{"compound": "Pb2ScSbO6", "space_group": "Imm2", "method": "HSE", "theoretical VBM–CBM gap [eV]": 4.00}
{"compound": "SnGe3Te4", "space_group": "R3m", "method": "HSE06 with spin-orbit coupling", "theoretical VBM–CBM gap [eV]": 0.18}
{"compound": "ordered Hg₀.₂₅Zn₀.₇₅Te", "space_group": "P4̄3m", "method": "the study of doping limits (r²SCAN+rVV10, against HSE06's band edges)", "upper limit of the Fermi level under n-type doping, measured down from the CBM [eV]": 0.40, "Fermi-level limit for hole doping, measured upward from the top of the valence band [eV]": -0.44, "lower of the two doping limits, each measured into the gap from its band edge [eV]": -0.44}
{"compound": "TiSc₂N₃", "space_group": "I4/mmm", "system": "(110) slab", "method": "r²SCAN+rVV10", "WF [eV]": 2.46}
{"compound": "K₂PbSe₂O₈", "space_group": "R3̄m", "system": "(0001) slab", "method": "r²SCAN+rVV10", "remark": "the crystal distorts in a learned potential", "semilocal electron affinity χ = E_vac − E_C [eV]": 0.85, "ionisation energy I at the semilocal level [eV]": 5.18}
{"compound": "Cu33Ag7", "space_group": "P1", "system": "(001) surface", "method": "the study of adsorption in HSE06+D4 (starting from r²SCAN's structures)", "energy of adsorption of sulfur from D4-corrected HSE06 [eV]": -1.82}
{"compound": "brannerite-type MgV2O6", "space_group": "C2/m", "system": "(11-2) surface", "method": "r²SCAN+rVV10", "surface energy per unit area [J/m²]": 1.10}
{"compound": "Co₅CrTi₆", "space_group": "Cmmm", "method": "r²SCAN", "net magnetization [μB per atom]": 0.25}
{"compound": "TiSb₂", "space_group": "I4/mcm", "method": "r²SCAN", "average vacancy-set energy [eV]": 1.77}
{"compound": "Ti₃Zr₅Pb₈O₂₄", "space_group": "Pm", "method": "HSE06 with spin-orbit coupling", "HSE06+SOC band gap indirectness (E_dir − E_g) [eV]": 0.00}
{"compound": "Sc2Ta3Ge4", "space_group": "P21/c", "method": "r²SCAN", "volume [Å3/atom]": 17.4}
{"compound": "Nb₃Ho₂Si₄", "space_group": "P2₁/c", "system": "(001) slab", "method": "r²SCAN", "WF [eV]": 3.42}
{"compound": "Zr4Sn2CN", "space_group": "Pmma", "system": "(201) surface", "method": "r²SCAN", "surface energy per unit area [J/m²]": 1.68}
{"compound": "BiRb₃Se₃", "space_group": "P2₁3", "method": "HSE", "theoretical VBM–CBM gap [eV]": 2.89}
{"compound": "Cu2InTe3", "space_group": "Cc", "system": "neutral Te vacancy", "method": "r²SCAN+rVV10", "change in total cell magnetization due to one vacancy [Bohr magnetons]": 0.00}
{"compound": "ordered Hf₀.₅Ti₀.₅N", "space_group": "R3̄m", "method": "r²SCAN+rVV10", "crystallographic density D_x [g cm⁻³]": 10.02, "ΔE vs. competing phases [meV/atom]": 41, "crystal binding energy relative to isolated atoms [eV/atom]": 7.27, "density of states at the Fermi level [per eV per atom]": 0.39}
{"compound": "Cu₂Hf₃", "space_group": "P4₂/mnm", "system": "(101) slab", "method": "r²SCAN+rVV10", "WF [eV]": 4.09}
{"compound": "Fe₂Ti₃Si₃", "space_group": "P6₃/mcm", "system": "(101̄0) slab", "method": "r²SCAN", "WF [eV]": 5.07}
{"compound": "IrTa", "space_group": "Pmma", "method": "r²SCAN", "formation energy per atom [eV/atom]": -0.64}
{"compound": "ZnBe₄Ru", "space_group": "F4̄3m", "system": "(111) slab, slab: large", "method": "r²SCAN", "r²SCAN adsorption energy of CO [eV]": -2.122}
{"compound": "Cu₂PbSiS₄", "space_group": "P3₂21", "method": "r²SCAN", "formation energy per atom [eV/atom]": -0.58}
{"compound": "MgZnSnO4", "space_group": "Imma", "method": "HSE", "theoretical minimum direct energy gap [eV]": 3.98, "theoretical band gap with SOC [eV]": 3.98, "crystallographic density D_x [g cm⁻³]": 5.63, "ΔE vs. competing phases [meV/atom]": -10}
{"compound": "GeI₃Br₄", "space_group": "Amm2", "method": "r²SCAN+rVV10", "compression modulus [GPa]": 10}
{"compound": "SnGaSb", "space_group": "P3̄m1", "method": "r²SCAN+rVV10", "formation energy per atom [eV/atom]": -0.07}
{"compound": "Cu₃PSe₄", "space_group": "I4̄2m", "method": "r²SCAN", "crystallographic density D_x [g cm⁻³]": 5.46, "ΔE vs. competing phases [meV/atom]": -14, "crystal binding energy relative to isolated atoms [eV/atom]": 3.35}
{"compound": "SnPbTe₂", "space_group": "R3̄m", "system": "(101̄4) slab", "method": "r²SCAN+rVV10", "valence band maximum below the vacuum level [eV]": 4.44}
{"compound": "TaGe₂", "space_group": "P6₂22", "method": "r²SCAN", "formation energy per atom [eV/atom]": -0.20}
{"compound": "ZnErAsO", "space_group": "P4/nmm", "system": "(103) slab", "method": "r²SCAN+rVV10", "remark": "may be polar", "surface energy per unit area [J/m²]": 1.16}
{"compound": "LiZnBO3", "space_group": "Cc", "method": "r²SCAN", "crystallographic density D_x [g cm⁻³]": 3.70, "ΔE vs. competing phases [meV/atom]": 11, "crystal binding energy relative to isolated atoms [eV/atom]": 5.18}
{"compound": "Sn₇Ir₅", "space_group": "I4mm", "system": "(110) slab", "method": "RPA, on RPBE's structures", "ΔE_ads of CO at the RPA level [eV]": -1.83}
{"compound": "orthorhombic GaLaO₃", "space_group": "Pnma", "method": "r²SCAN+rVV10", "shear modulus of elasticity [GPa]": 89, "elastic modulus (E) [GPa]": 231}
{"compound": "(NH4)2TeBr6", "space_group": "Fm-3m", "method": "HSE06+D3", "net magnetization [μB per atom]": 0.00}